Computed values

[r2SCAN+D4] CdBe4S3Se2 [R3m, no. 160]: effective mass of electrons = 0.52 m0
[PBE] Ca3PbF8 [Pm-3m]: effective mass of electrons = 1.11 m0
[GLLB-SC] Li2W2O7 [P-1, no. 2], under biaxial strain of +2% in the (001) plane, other dimensions fixed (remark: doubtful): effective mass of electrons = 4.16 m0
[mBJ] rutile ZnF2 [P42/mnm], +0.8% uniaxial strain along [100]: effective mass of electrons = 0.57 m0
[PBEsol] Ga3Al3P5As [P3m1, no. 156]: effective mass of electrons = 0.37 m0
[LDA] Ba2SnTiO6 [P4mm]: effective mass of electrons = 0.50 m0
[GLLB-SC] ordered In0.5Ga0.5Se [P-6m2, no. 187], (0001) biaxial strain, ε = -1.6%: effective mass of electrons = 0.14 m0
[PBE] Na2KS3 [Amm2], +2.25% uniaxial strain along [100], other dimensions held: effective mass of electrons = 0.53 m0
[r²SCAN] KBaSnNbO6 [F-43m, no. 216]: effective mass of electrons = 0.37 m0
[LDA] InGa2N3 [P63/mcm, no. 193]: effective mass of electrons = 0.15 m0
[PBE] CsSrBr3 [Pnma, no. 62], (001) biaxial strain, ε = +2%: effective mass of electrons = 0.36 m0
[PBEsol+D3] ordered ZnS0.5Se0.5 [P3m1, no. 156], (0001) biaxial strain, ε = +0.75%: effective mass of electrons = 0.14 m0
[LDA] ZnSn3O4 [P4mm]: effective mass of electrons = 0.55 m0
[PBEsol] GaAl6P7 [Cm, no. 8], (010) biaxial strain, ε = -3%: effective mass of electrons = 0.33 m0
[r²SCAN] SnPtS3Se [Ima2, no. 46]: effective mass of electrons = 0.44 m0
[r2SCAN+D3(BJ)] BaSrTi2O6 [P4/mmm], -1% uniaxial strain along [001]: effective mass of electrons = 0.61 m0
[PBEsol] ordered Mg0.5Zn0.5WO4 [P2, no. 3], uniaxially strained by +1% along [001]: effective mass of electrons = 1.91 m0
[r²SCAN] ZrSiN2O [P21, no. 4] (remark: doubtful): effective mass of electrons = 3.00 m0
[PBEsol] trigonal Li2ZrF6, under biaxial strain of +1% in the (0001) plane, other dimensions fixed (remark: doubtful): effective mass of electrons = 4.51 m0
[PBE] La5YO9 [P3m1, no. 156] (remark: doubtful): effective mass of electrons = 1.87 m0
[r²SCAN] Ga4AlP5 [R3m]: effective mass of electrons = 0.35 m0
[PBEsol] Zr2CoAuSn2 [R3m, no. 160]: effective mass of electrons = 1.16 m0
[MS2] Sc2SeTe2, 2D form: effective mass of electrons = 0.52 m0
[PBE] MgCd2HgSe4 [Pmm2], +1.5% uniaxial strain along [010]: effective mass of electrons = 0.06 m0
[PBE] ZrSi4C5 [R3m]: effective mass of electrons = 0.77 m0
[r²SCAN] ordered Cd0.2Zn0.8S [P3m1, no. 156], (0001) biaxial strain, ε = -1%: effective mass of electrons = 0.24 m0
[optB88-vdW] ordered W0.5Mo0.5O3 [Pm, no. 6], (001) biaxial strain, ε = +3.6% (remark: doubtful): effective mass of electrons = 1.33 m0
[PBEsol] PbTi2SnO6 [P4/mmm, no. 123], pressure: 1.5 GPa (remark: doubtful): effective mass of electrons = 0.64 m0
[LDA] alpha-GaN, under biaxial strain of +3% in the (0001) plane, other dimensions fixed: effective mass of electrons = 0.15 m0 [experiment: unstrained GaN (wurtzite, P63mc): electron mass = 0.2 m_e (300 K)]
[PBEsol] ScInO3 [R-3c]: effective mass of electrons = 0.33 m0
[PBE] ordered Ga0.5Sc0.5N [P3m1, no. 156]: effective mass of electrons = 0.21 m0
[PBE] ordered Sn0.125Si0.875C [P3m1, no. 156]: effective mass of electrons = 0.38 m0